When SnGeTe<sub>3</sub> (P-31m) is calculated with hybrid DFT (HSE06) (remark: doubtful: it includes the strain energy of another functional's geometry), the E<sub>f</sub> is -0.1 eV/atom.

When HgCd<sub>3</sub>SeTe<sub>3</sub> (Cm) is calculated with hybrid DFT (HSE06), the E<sub>f</sub> is -0.5 eV/atom.

We ran SevenNet-l3i5 (machine-learned potential) on NbV<sub>5</sub>C<sub>4</sub> (P4/m) and found that its E<sub>f</sub> is -0.3 eV/atom.

We ran DFT (LDA) on Sc<sub>2</sub>FeAl<sub>4</sub>Ge<sub>2</sub> (I4/mmm) (remark: doubtful: it includes the strain energy of another functional's geometry) and found that its E<sub>f</sub> is -0.6 eV/atom.

When CoIrPt<sub>2</sub>Cu<sub>2</sub> (C2/m) is calculated with rMS-RPBEl (remark: doubtful: it includes the strain energy of another functional's geometry), the E<sub>f</sub> is 0.0 eV/atom.

When Mg<sub>6</sub>Rh<sub>2</sub>Pt (P-3m1) is calculated with DFT (LDA) (remark: doubtful: it includes the strain energy of another functional's geometry), the E<sub>f</sub> is -0.4 eV/atom.

When Mn<sub>3</sub>Co<sub>3</sub>Al<sub>5</sub>Ge (Cmm2) is calculated with DFT (r2SCAN), the E<sub>f</sub> is -0.4 eV/atom.

When NiAu<sub>2</sub>In<sub>2</sub> (P-3m1) is calculated with PET-OMat-S (machine-learned potential), the E<sub>f</sub> is -0.1 eV/atom.

When C<sub>2</sub>H<sub>6</sub>Mg (P2<sub>1</sub>/c) is calculated with MACE-MPA-0 (machine-learned potential) (remark: doubtful: it includes the strain energy of another functional's geometry), the E<sub>f</sub> is -0.1 eV/atom.

When Ta2Ge3 (C2/m) is calculated with PET-OMat-S (machine-learned potential), the E<sub>f</sub> is -0.1 eV/atom.

We ran hybrid DFT (HSE06) on TiMnPtZn (I-4m2) (remark: doubtful: it includes the strain energy of another functional's geometry) and found that its E<sub>f</sub> is -0.5 eV/atom.

When Sr2ScNbO6 (Fm-3m) is calculated with DFT (r2SCAN), the E<sub>f</sub> is -3.4 eV/atom.